Simulation summary

A recoiling Si atom in disilicon dinitride oxide (Si2N2O) (sinoite structure with axes ordered c < b < a, struck atom with 3 N and 1 O neighbours, 200-atom supercell at 0 K, kicked along [-1 0.3 -0.33], 23° from pointing at a bonded neighbour, on a path that misses the O atom 1.5 Å ahead by 0.6 Å) was studied in r2SCAN molecular dynamics (remark: this method missed its lab check in oxides), where its threshold displacement energy for any permanent damage equals 31.1 eV and its TDE for Frenkel pair production (PKA or any other atom) equals 31.1 eV.